With r2SCAN + Boltzmann transport with electron-phonon scattering, we obtain for Ba2N (R-3m) (remark: this method missed its lab check; without dispersion, so weakly bound layers or chains may lie too far apart) a ρ$_a$(295 K), phonon-limited of 48.0 μΩ cm, a phonon-limited electrical resistivity along c at 295 K of 967 μΩ cm, a phonon-limited ρ (295 K, from direction-averaged σ) of 70.3 μΩ cm and a carrier mean free path of the electrons at 295 K, as the ρλ product over the electron-phonon resistivity of 4.59 nm.
With PBE0-D3(BJ), we obtain for the gas-phase reaction AlMe3(NH2Me) → AlMe3 + MeNH2 a reactant Al-N distance to the leaving group of 2.066 Å, a Σ(Wiberg-Mayer bond orders) to the leaving ligand of 0.39, a relaxed force constant of the cleaved bond, before cleavage of 104 N/m, a QTAIM charge of the leaving ligand in the reactant of 0.02 e and a non-ZPE-corrected dissociation energy to fragments in their unrelaxed geometries of 140 kJ/mol.
Calculations on the band of the O-H stretch of OH bonded to Si (one mode per cell) at the reacting site after the step O-H* + O-MoCl4* → (O)2MoCl3* + HCl (earlier: MoCl5 binds at O-H and loses Cl as HCl) on a-SiO$_2$ (4.1 OH/nm²) (lateral cell size 1.5 nm²) with PBEsol (remark: not checked against measurements; one small patch, and a learned potential made the glass; the product may have lower forms) yield an IR intensity per cell from the dynamic dipole normal to the surface of 19 km/mol.
With r2SCAN+rVV10, we obtain for the reaction Hf(OtBu)4 → Hf(OtBu)3* + OtBu* (Hf(OtBu)4 = tetrakis(tert-butoxo)hafnium) on amorphous MoO$_3$, OH coverage 4.1 nm⁻² (native MoOx model) (lateral cell area: 1.46 nm²) (remark: not checked against measurements; one patch of a glass that a learned potential made) a reaction energy to the adsorbed products, relative to the separated reactants of -1.89 eV.
With scalar-relativistic ωB97M-V, we obtain for an isolated pair of neutral Ge and Y atoms (lowest electronic state found, classical scattering by the repulsive part of the potential, by centre-of-mass energy) (remark: not checked against measurements) a momentum transfer cross-section σ$_{mt}$ at a collision energy of 100 eV of 4.43 Å², a momentum transfer cross-section σ$_{mt}$ at a collision energy of 300 eV of 2.69 Å², a momentum transfer cross-section σ$_{mt}$ at a collision energy of 1000 eV of 1.44 Å² and a momentum transfer cross-section σ$_{mt}$ at a collision energy of 3000 eV of 0.766 Å².
With ωB97M-V//ωB97X-D3(BJ), we obtain for the gas-phase dissociation MoF4Cl⁻ → MoF4 + Cl⁻ (remark: not checked against measurements) an energy change on dissociation at 0 K of 2.68 eV.
Calculations on Li diffusing interstitially in monoclinic hafnium dioxide (P2$_1$/c, no. 14) (path: the lowest for long-range travel within one plane, charge +1) with r2SCAN (remark: not checked against measurements) yield an energy barrier to migration with the cell volume changed hydrostatically by -1.5% of 1.241 eV, an energy barrier to migration with the cell volume changed hydrostatically by +1.5% of 1.175 eV, an E$_m$ at -2% biaxial (001) in-plane strain of 1.304 eV, an E$_m$ at +2% biaxial (001) in-plane strain of 1.129 eV, a hopping barrier at ε = -1% under uniaxial stress σ ∥ [100] of 1.184 eV and a hopping barrier at ε = +1% under uniaxial stress σ ∥ [100] of 1.238 eV.
Calculations on gaseous TeH(NCO) (name: hydrido(isocyanato)tellurium) with ωB97M-V//ωB97X-D3(BJ) yield an energy of the optimised cation relative to the vertically ionised molecule of -0.14 eV and a ΔE$_{relax}$ (anion, neutral geometry → anion geometry) of -1.16 eV.